Simulation summary

We ran PBEsol on trigonal Be<sub>2</sub>LiKP<sub>2</sub> in P-3m1 (remark: doubtful) and found that its directional harmonic mean hole mass ⟨1/m<sub>h</sub>*⟩⁻¹ is 0.439 mₑ. When hexagonal Al<sub>3</sub>NbTi<sub>2</sub> in P-6m2 is calculated with HSE06, the D(E) averaged from about 0.2 eV below to about 0.2 eV above E<sub>F</sub> is 0.800 states/eV per atom. We ran HSE12 on hexagonal Hf<sub>2</sub>CSi in P6<sub>3</sub>/mmc and found that its compression modulus is 175 GPa. When Ag2ZnGeSeTe3 in Cm is calculated with HSE06, the V/N is 29.4 Å³/atom. We ran r²SCAN+rVV10 on trigonal TiSnS<sub>2</sub>Se<sub>2</sub> in P3m1 (pressure: 2 GPa) (remark: without LO-TO splitting) and found that its highest-frequency Γ mode without LO–TO splitting is 359 1/cm. When rhombohedral ScBi<sub>3</sub>Se<sub>3</sub>Te<sub>3</sub> in R3m is calculated with r²SCAN+rVV10, the V/N is 30.8 Å³/atom. We ran Hartree-Fock on monoclinic Sn<sub>4</sub>Cs<sub>4</sub>BrCl<sub>11</sub> in Pm (remark: doubtful: the cell and its end members may not have kept one structure) and found that its mixing enthalpy with respect to Pnma CsSnBr<sub>3</sub> and Pnma CsSnCl<sub>3</sub> is -1.091 meV atom⁻¹. We ran PBEsol on rhombohedral ZnCd<sub>2</sub>BeSe<sub>4</sub> in R3m and found that its C<sub>13</sub> is 40.82 GPa, its C<sub>33</sub> is 119.0 GPa, its C<sub>44</sub> is 17.72 GPa, its polycrystalline Poisson's ratio ν (Hill average) is 0.340, its speed of sound (longitudinal, polycrystalline) is 3.997 km s⁻¹ and its transverse sound velocity v<sub>t</sub> of the polycrystalline aggregate is 1.967 km s⁻¹. We ran PET-OMat-S+D3(BJ) (machine-learned potential) on Ga3AlPAs3 in P3m1 (+2% biaxial strain in the (0001) plane, other dimensions held) and found that its lowest zone-center optical phonon frequency (negative if imaginary) is 48.82 1/cm. When AlNbO4 in P2/c is calculated with r2SCAN, the Voigt–Reuss–Hill shear modulus is 96.29 GPa, the VRH-averaged elastic modulus E is 252.2 GPa, the energy relative to the C2/m phase is 15.84 meV atom⁻¹, the polycrystalline Poisson's ratio ν (Hill average) is 0.310 and the speed of sound (longitudinal, polycrystalline) is 8.292 km s⁻¹. When V5W4 in P-3m1 is calculated with r²SCAN+SOC, the V/N is 14.3 Å³/atom. When Mg2GaPN4 in Pmn21 (+0.8% biaxial strain in the (001) plane) is calculated with PET-OMat-S (machine-learned potential), the V/N is 11.4 Å³/atom.